According to r2SCAN, an O atom (bonded to 2 In and 2 Ga; 2.57 Å from the defect) at interstitial H (charge +1; as a hydroxyl; nearest metals Ga at 2.4 Å, In at 2.6 Å, Ga at 2.6 Å, In at 2.9 Å and In at 2.9 Å) in In-Ga-Zn oxide (amorphous, 3:1:1 metal atomic ratio) (remark: not checked against measurements; a learned potential made the glass; without the cell's charged background, about 0.2 eV higher per unit of positive charge; with the core hole its sign may differ) has an O 1s BE shift (initial state only) vs. mean O BE of the defect-free film of 0.44 eV and an initial-state O 1s core-level shift (CLS) from the same atom's binding energy in the pristine structure of 0.10 eV.

At the PBEsol ΔSCF on r2SCAN+rVV10 geometries level, a C atom (in C6H6N; bonded to H and 2 C, and to Ru of the surface; C-C 1.43 to 1.44 Å, C-surface Ru 2.49 Å; one of 2 alike) of the adsorbed product of the step aniline → NHPh* + H* (aniline dissociates at a bond to H) on clean (0001) surface of ruthenium (adsorbate coverage of 0.99 per nm²) (remark: not checked against measurements; the product may have lower forms) shows a core-level C 1s binding-energy shift (relative to C bonded to H and 2 C in gaseous aniline, C-C 1.39 to 1.40 Å, after adding the adsorbate-free surface's work function) of -0.17 eV.

At the r2SCAN level, a Zn atom (bonded to 4 O; 2.84 Å from the defect) at an O vacancy (charge +2; the missing O was bonded to 4 Zn; nearest metals Zn at 2.4 Å, Zn at 2.5 Å, Zn at 2.7 Å, Zn at 2.8 Å and Zn at 3.2 Å) in amorphous GaZnO_x (Ga/Zn = 1/2) (remark: such values missed their lab check; a learned potential made the glass) shows a ⁶⁷Zn quadrupolar coupling constant C_Q of 23.3 MHz and an asymmetry parameter η of the electric field gradient tensor of 0.78.

At the LAK with a full core hole on r2SCAN geometries level, an O atom (neighbours Zn at 2.16 Å (which has 4 O), In at 2.26 Å (6 O), In at 2.32 Å (6 O), In at 2.32 Å (6 O)) in amorphous InZnO_x (In/Zn = 2/1) (quenched sample no. 6, free of defects, convolved with a 1 eV broadening function, energies calibrated on the observed peak of ZnO) (remark: not checked against measurements; a learned potential made the glass) shows an oxygen K-edge photoabsorption cross section at peak 1 of 4 of 1.03 Mb, a peak absorption cross section at the oxygen K edge (2nd peak out of 4) of 0.72 Mb, an O K-edge NEXAFS cross section at the 3rd of 4 maxima of 0.35 Mb and a σ_peak (O K-edge, peak 4 of 4) of 0.34 Mb.